First-principles data

When chlorine diffusion from below toward the Ti(0001) surface (Cl areal density 1.9 nm⁻², from the energetically preferred site 2.15–4.3 Å below the surface to that in the top 2.15 Å) is calculated with rev-vdW-DF2 (remark: not checked against measurements; magnetic, but relaxed without spin; a whole plane shifted sideways, so it may depend on the slab's size; not the effective barrier, as the route passes a lower minimum that would trap the atom), the energy of the saddle point relative to the starting site, without zero-point energy is 1.61 eV.

We ran harmonic transition-state theory on r2SCAN+rVV10//rev-vdW-DF2 on chlorine loss from adsorbed SiCl₂I₂ (SiCl₂I₂* → SiClI₂* + Cl*) on the Ni/Si-terminated NiSi(010) slab with bulk axes b < a < c (remark: the same calculation in rev-vdW-DF2 missed its lab check on barriers; the path may rise further; only an estimate, as no saddle converged) and found that its log10 k_fwd (s⁻¹) at 200 °C is 10.0, its log10 k_fwd (s⁻¹) at 300 °C is 10.4, its log10 k_fwd (s⁻¹) at 400 °C is 10.6, its log10 of the reverse rate constant in s⁻¹ at 300 °C, per site at unit coverages is -3.2 and its log10 of the probability of reaction per surface impingement from the gas at 300 °C is 0.0.

When the reaction of the F⁻ anion with Hf(OH)₃–OHf(OH)₃ (model compound for HfO₂) that cleaves the Hf–O linkage in water (alternative path (not the lowest found) with the incoming ligand adding to the metal first, 2 extra explicit waters, 1 M etchant) is calculated with ωB97M-V/SMD//B3LYP-D4 (remark: this method missed its lab check; the metal has fewer neighbors than in many solids, so may react far more easily than its film; the metal may hold too few waters; ωB97M-V's barriers on metals are below measured ones; forms with a further bridge, which can be much lower, were left out), the ΔG‡ at 25 °C (maximum rise in G from the reactants or any prior minimum) is 56.3 kJ mol⁻¹.

We ran r2SCAN+rVV10 + spin-orbit coupling on Sb_Se point defect in suspended monolayer 1T-SnSe₂ (remark: the same atoms are lower as another defect; such values missed their lab check) and found that its (+2/+1) thermodynamic transition level above the valence band edge is -0.57 eV, its (+2/+1) thermodynamic transition level below the conduction band edge is 1.65 eV and its ε(+2/+1) vs. vacuum is -6.86 eV.

When the etch step *Al + *OH + HF(g) → *Al-F + H2O(g) (HF turning OH into H2O; once the site has reacted with 1 HF) on bare (11̄02) surface of α-Al₂O₃ (computational cell spanning 1.22 nm² in the surface plane) is calculated with r2SCAN+rVV10 (remark: charges from the smooth valence density), the Bader charge on the reacting O in the TS is -1.46 e, the Bader charge on the reacting F in the TS is -0.81 e and the Bader charge on the reacting H in the TS is 0.72 e.

When the gas-phase reaction Ru(cyclo[CHCHCHCHN])(EtCp) + Si(NH2)4 → Ru(cyclo[CHCHCHCHN])(NH2) + Si(NH2)3(cyclo[C(CH2CH3)CHCHCHCH]) (second reactant: a molecular model of an amino group; surface modeled: silicon nitride) is calculated with transition-state theory with Eckart tunneling on r2SCAN-D4//ωB97X-D3(BJ) (remark: not checked against measurements), the log10 k_HPL at 100 °C (k in cm³/molecule/s) is -56.1, the log10 k_HPL at 200 °C (k in cm³/molecule/s) is -45.8, the log10 k_HPL at 300 °C (k in cm³/molecule/s) is -39.4 and the log10 k_HPL at 400 °C (k in cm³/molecule/s) is -35.8.

When the aluminum-silicon pair (Al_Si–Si_Hf) in zircon-type HfSiO₄ (charge 0, spin 1/2, about C1 symmetry, nucleus: Hf with 8 O at 2.10 to 2.43 Å, 3.54 Å from the atom with the most spin) is calculated with PBEsol on HSE06 geometries (remark: a lower, rearranged state exists; the isotropic part lacks core polarization), the Hf-177 isotropic HFCC is -8.20 MHz and the axial part (A∥ − A_iso)/2 of the ¹⁷⁷Hf hyperfine tensor is 0.45 MHz.

We ran transition-state theory on RPBE with r2SCAN+rVV10's prefactor on a single W adatom on Ta(110) with Cu in a quarter of its top layer (remark: not checked against measurements; the added element's arrangement is assumed; the prefactor is assumed, and may be tenfold off) and found that its rate per path of the adatom exchange mechanism with a surface-layer atom at 25 °C is 14000 s⁻¹, its rate per path of the adatom exchange mechanism with a surface-layer atom at 100 °C is 690000 s⁻¹, its rate per path of the adatom exchange mechanism with a surface-layer atom at 250 °C is 5.8e+07 s⁻¹ and its rate per path of the adatom exchange mechanism with a surface-layer atom at 400 °C is 6.7e+08 s⁻¹.

When the etch step (*NH)SiF2(CH3) + HF(g) → *NH2 + SiF3(CH3)(g) (HF breaking the last Si-N back bond) on α-cristobalite SiO₂(101) surface with 4.9 single silanols/nm² (computational cell spanning 1.63 nm² in the surface plane) is calculated with r2SCAN+rVV10, the vibrational zero-point correction to ΔE‡ with respect to the pre-reaction adsorption complex is 0.04 eV, the change in zero-point energy from the separated reactants to the transition state is 0.13 eV, the ZPE correction to the reactant adsorption energy is 0.08 eV and the zero-point contribution to ΔE_rxn from separated reactants to separated products is 0.07 eV.

When Al on Si's site next to interstitial F in 4H-SiC (space group P63mc) (on the hexagonal site of Si, net spin 1 μB at charge -1 and 0 μB at charge -2) is calculated with r²SCAN (remark: one charge is never the lowest (negative U); the pair isn't bound at some charges; from an extrapolated curve; such values missed their lab check), the lattice relaxation energy in charge state -1, starting from the relaxed structure of charge state -2 is 0.59 eV and the Huang–Rhys factor in charge state -1, starting from the geometry of charge state -2 is 15.

We ran r2SCAN+rVV10 on the band of the antisymmetric Ga-N stretch of NH bonded to three Ga (mixed with the Ga-O stretch of OH bonded to Ga; 11 modes per cell) on GaN(101̄0) surface with each top-layer Ga capped by one OH and each top-layer N by one H (cell covering 1.0 square nanometres) (remark: less sure, as it couples to atoms that were held) and found that its minimum harmonic wavenumber among the band's modes is 567 cm^-1 and its harmonic vibrational frequency of the band's highest mode is 624 cm^-1.

When one Ne atom in HfAl₂O₅ in the amorphous state (most stable site in a single supercell, center 2.43 Å from the nearest unperturbed host atom, shortest guest–host distance d(Ne–O) = 2.54 Å) is calculated with r2SCAN+rVV10 (remark: not checked against measurements; a learned potential made the glass), the gas insertion energy E_ins (w.r.t. the free gas, negative for binding) is 0.18 eV and the change in zero-point energy on dissolution is 0.03 eV.